Calculated properties

DFT (r2SCAN) run on Ca2Pt3Si5 in Ibam, no. 72 finished: resistivity times mean free path along worst axis = 28.2 ×10⁻¹⁶ Ω m²